First-principles data

r2SCAN run on orthorhombic ScNi5Al7 (space group Imm2) finished: electronic density of states at the Fermi level N(E_F) = 0.35 per eV per atom